First-principles data

B1 N1 (space group F-43m), complex formed by an O-for-N substitution and a C-for-B substitution, charge 0, C3v symmetry, atom: the defect's O, with 3 B as neighbours by r²SCAN → single-atom (Einstein) wavenumber (stiffest axis, with all other atoms held) 734 cm-1, single-atom (Einstein) wavenumber (middle axis, with all other atoms held) 732 cm-1, single-atom (Einstein) wavenumber (softest axis, with all other atoms held) 619 cm-1
4H-SiC (space group P6<sub>3</sub>mc), complex formed by a Ga-for-Si substitution and a B-for-Si substitution, 4H polytype, charge -1, C1 symmetry, atom: the defect's B, with 4 C as neighbours by r²SCAN → single-atom (Einstein) wavenumber (stiffest axis, with all other atoms held) 648 cm-1, single-atom (Einstein) wavenumber (middle axis, with all other atoms held) 606 cm-1, single-atom (Einstein) wavenumber (softest axis, with all other atoms held) 474 cm-1
Si, complex formed by an interstitial Li atom and Al at a substitutional site, charge 0, C3v symmetry, atom: the defect's Al, with 4 Si and 1 Li as neighbours by r²SCAN → single-atom (Einstein) wavenumber (stiffest axis, with all other atoms held) 414 cm-1, single-atom (Einstein) wavenumber (middle axis, with all other atoms held) 302 cm-1, single-atom (Einstein) wavenumber (softest axis, with all other atoms held) 299 cm-1
ordered Hf<sub>0.5</sub>Zr<sub>0.5</sub>O<sub>2</sub> (space group Pc), F-for-O substitution, polar orthorhombic phase, Hf and Zr in alternate (001) planes, charge 0, at a 3-fold site of O, C1 symmetry, atom: the defect's F, with 2 Zr, 1 Hf and 3 O as neighbours by r²SCAN → single-atom (Einstein) wavenumber (stiffest axis, with all other atoms held) 418 cm-1, single-atom (Einstein) wavenumber (middle axis, with all other atoms held) 323 cm-1, single-atom (Einstein) wavenumber (softest axis, with all other atoms held) 227 cm-1